Computed values

PBEsol run on WSiC2 (R3m), In substituting for Si, 1 in 7 finished: density of states within about 0.4 eV of the Fermi level = 0.398 states/eV per atom
PBEsol run on Ru2CoCuAl8 (P4/mmm) finished: density of states within about 0.4 eV of the Fermi level = 0.409 states/eV per atom
PBEsol run on AuPt (R-3m, No. 166), Au_Pt^×, periodic cell with 32 atoms finished: density of states within about 0.4 eV of the Fermi level = 0.629 states/eV per atom
AM05 run on ordered Hf0.75Zr0.25N (Pm-3m, No. 221) finished: density of states within about 0.4 eV of the Fermi level = 0.291 states/eV per atom
r2SCAN+rVV10 run on Ba3N (P63/mcm) finished: density of states within about 0.4 eV of the Fermi level = 0.767 states/eV per atom
PBE run on Ge3SiC (Cm) finished: density of states within about 0.4 eV of the Fermi level = 0.071 states/eV per atom
r2SCAN+rVV10 run on MoSe4Ta (P-6m2, No. 187), I_Se (next to 3 Mo), sublattice concentration 1/16 (remark: doubtful: the average over energy may be far from the value at the Fermi level itself, and can even change the other way) finished: density of states within about 0.4 eV of the Fermi level = 0.414 states/eV per atom
PBE run on cubic cobalt diselenide (Pa-3, No. 205) finished: density of states within about 0.4 eV of the Fermi level = 0.563 states/eV per atom, spin polarisation near the Fermi level = 16.09 %, largest spin moment on one atom = 0.748 μB
PBE run on molybdenum mononitride (MoN) (P63/mmc, No. 194), N_i^×, periodic cell with 32 atoms finished: density of states within about 0.4 eV of the Fermi level = 0.400 states/eV per atom
PBEsol run on HfN (I4/mmm), neutral H interstitial, under -1% of biaxial strain in the (001) plane, 32-atom cell finished: density of states within about 0.4 eV of the Fermi level = 0.275 states/eV per atom
PBE run on FeB-type LaSi (Pnma), In substituting for Si, 6.25% In finished: density of states within about 0.4 eV of the Fermi level = 0.824 states/eV per atom
PBEsol run on Ga3AsSb2 (P3m1), neutral Ga interstitial, 24-atom cell finished: density of states within about 0.4 eV of the Fermi level = 0.117 states/eV per atom
PBEsol run on tetragonal tungsten disilicide, H_i^×, periodic cell with 27 atoms finished: density of states within about 0.4 eV of the Fermi level = 0.150 states/eV per atom
PW91 run on HFeSe2 (Pnnm), Mg substituting for Fe, under +0.8% of biaxial strain in the (001) plane (on the ordered crystal's own axes), 25% Mg (remark: doubtful: the average over energy may be far from the value at the Fermi level itself, and can even change the other way) finished: density of states within about 0.4 eV of the Fermi level = 0.514 states/eV per atom, spin polarisation near the Fermi level = -38.57 %
r2SCAN+D3(BJ)-ATM+SOC run on WTaS3Se (P3m1), neutral S vacancy (site 2 of 6), 36-atom cell finished: density of states within about 0.4 eV of the Fermi level = 0.357 states/eV per atom
LDA run on NbSe2Te2W (P-6m2, No. 187), Cu_i^×, periodic cell with 24 atoms (remark: doubtful) finished: density of states within about 0.4 eV of the Fermi level = 0.347 states/eV per atom